B (interstitial) at the WSi2(110)∥SiC(111) coincidence interface (tetragonal WSi2, Si-terminated 3C-SiC), A = 0.71 nm² per solute, coincidence lattice of 4:9 surface meshes, azimuthal rotation 0.2°, SiC strained by -1.7% and -2.5% / RPBE (remark: the same calculation in r2SCAN missed its lab check; an idealized interface, with no sites tried inside the SiC) / free-surface minus interface segregation energy per solute atom (Rice-Wang, negative = embrittling), with the solute on the WSi2 fracture surface -0.30 eV